Calculated properties

the gas-phase abstraction WOF4 + SiH3 → WOF3 + SiH3F
functional: CCSD(T)//ωB97X-D3(BJ)
remark: the same calculation in ωB97M-V missed its lab check on activation energies; a lower saddle may exist; strong spin-orbit coupling is left out; its basis overbinds saddles with such heavy atoms, so the barrier is probably too low
activation enthalpy ΔH‡ at 298 K for the doublet pathway from isolated reactants: 24.6 kJ mol⁻¹

the gas-phase addition W((CH3)3CN)2(N(CH3)2)2 + H2 → WH((CH3)3CNH)((CH3)3CN)(N(CH3)2)2
functional: r2SCAN-D4//ωB97X-D3(BJ)
remark: not checked against measurements
activation enthalpy ΔH‡ at 298 K for the singlet pathway from isolated reactants: 132.9 kJ mol⁻¹

the gas-phase ligand exchange SiCl(CH2CH3)2(CH3) + Zn(C2H5)2 → SiCl(CH2CH3)3 + Zn(C2H5)(CH3)
functional: PW6B95-D3(BJ)//ωB97X-D3(BJ)
remark: not checked against measurements; a lower saddle may exist
activation enthalpy ΔH‡ at 298 K for the singlet pathway from isolated reactants: 161.7 kJ mol⁻¹

the gas-phase protolysis MoHCp(CO)3 + HCl → MoCpCl(CO)3 + H2
functional: r2SCAN-D4//ωB97X-D3(BJ)
remark: the same calculation in ωB97M-V missed its lab check on activation energies
activation enthalpy ΔH‡ at 298 K for the singlet pathway from isolated reactants: 134.2 kJ mol⁻¹

the gas-phase protolysis Pt(CH3)2(CO)2 + CH3CH2OH → Pt(CH3CH2O)(CH3)(CO)2 + CH4
functional: PW6B95-D3(BJ)//ωB97X-D3(BJ)
remark: the same calculation in ωB97M-V missed its lab check on activation energies
activation enthalpy ΔH‡ at 298 K for the singlet pathway from isolated reactants: 160.5 kJ mol⁻¹

the gas-phase protolysis RhCl(CO)2 + CH3CH2OH → Rh(CH3CH2O)(CO)2 + HCl
functional: PW6B95-D3(BJ)//ωB97X-D3(BJ)
remark: the same calculation in ωB97M-V missed its lab check on activation energies; the saddle lies below the separated products
activation enthalpy ΔH‡ at 298 K for the singlet pathway from isolated reactants: 34.7 kJ mol⁻¹

gas-phase abstraction Ti(N(CH3)2)2Cl2 + OH → Ti(CH3NCH2)(N(CH3)2)Cl2 + H2O
functional: ωB97M-V//ωB97X-D3(BJ)
remark: this method missed its lab check on activation energies
activation enthalpy ΔH‡ at 298 K for the doublet pathway from isolated reactants: -103.3 kJ mol⁻¹

protolytic elimination of HCl from PtCl2(CO)2 + H2O2 to form Pt(OOH)Cl(CO)2 in the gas phase
functional: PW6B95-D3(BJ)//ωB97X-D3(BJ)
remark: the same calculation in ωB97M-V missed its lab check on activation energies
activation enthalpy ΔH‡ at 298 K for the singlet pathway from isolated reactants: 67.7 kJ mol⁻¹

the gas-phase silylation W((CH3)3CN)2(N(CH3)2)2 + Si2H6 → W((CH3)3CN)2(N(CH3)2)(SiH3) + SiH3N(CH3)2
functional: r2SCAN-D4//ωB97X-D3(BJ)
remark: not checked against measurements
activation enthalpy ΔH‡ at 298 K for the singlet pathway from isolated reactants: 72.5 kJ mol⁻¹

homogeneous gas-phase protolytic reaction between GeH$_{3}$I and HI producing GeH$_{2}$I$_{2}$ and H$_{2}$
functional: r2SCAN-D4//ωB97X-D3(BJ)
remark: the same calculation in ωB97M-V missed its lab check on activation energies
activation enthalpy ΔH‡ at 298 K for the singlet pathway from isolated reactants: 127.5 kJ mol⁻¹

the gas-phase silylation WH2Cp2 + SiHCl3 → WH(SiCl3)Cp2 + H2
functional: ωB97M-V//ωB97X-D3(BJ)
remark: not checked against measurements
activation enthalpy ΔH‡ at 298 K for the singlet pathway from isolated reactants: 155.4 kJ mol⁻¹

homogeneous gas-phase protolytic reaction between GeCl$_{2}$(OH)$_{2}$ and H$_{2}$O producing GeCl(OH)$_{3}$ and HCl
functional: ωB97M-V//ωB97X-D3(BJ)
remark: this method missed its lab check on activation energies; part of the path wasn't followed, so the barrier may be higher
activation enthalpy ΔH‡ at 298 K for the singlet pathway from isolated reactants: 44.8 kJ mol⁻¹